First-principles data

isolated neutral N–Al atom pair, most stable electronic state found, E = 0 for the dissociated atoms
functional: scalar-relativistic CCSD(T)
remark: not checked against measurements
two-body interaction energy at 0.7 Å separation: 89.20 eV
two-body interaction energy at 0.8 Å separation: 57.61 eV
two-body interaction energy at 0.9 Å separation: 37.55 eV
two-body interaction energy at 1 Å separation: 23.38 eV
two-body interaction energy at 1.1 Å separation: 13.40 eV
two-body interaction energy at 1.2 Å separation: 6.726 eV

isolated neutral Xe–Ir atom pair, most stable electronic state found, E = 0 for the dissociated atoms
functional: scalar-relativistic CCSD(T)
remark: not checked against measurements; lacks spin-orbit coupling, which matters here
two-body interaction energy at 2 Å separation: 3.592 eV
two-body interaction energy at 2.2 Å separation: 1.050 eV
two-body interaction energy at 2.4 Å separation: 0.299 eV
two-body interaction energy at 2.6 Å separation: 0.325 eV
two-body interaction energy at 2.8 Å separation: 0.133 eV